Calculated properties

NaReO4 (sodium rhenate(VII)) in I41/a | r2SCAN+rVV10 | bulk modulus: 38 GPa
LaAg4Si2 in Cmmm | r2SCAN | bulk modulus: 97 GPa
ordered TiGa1.5Al0.5 in Cmmm | r2SCAN | bulk modulus: 117 GPa
NaPb4S5 in Immm | r2SCAN+rVV10 | bulk modulus: 54 GPa
Na2SnS2 in Pbcn | r2SCAN+rVV10 | bulk modulus: 26 GPa
SnTaS2 in P63/mmc | PBEsol | bulk modulus: 83 GPa
Ag2Mg2TeO6 in C2/m | r2SCAN | bulk modulus: 84 GPa
CeCd(PO4)2 in I-4m2 | r2SCAN+rVV10 | bulk modulus: 142 GPa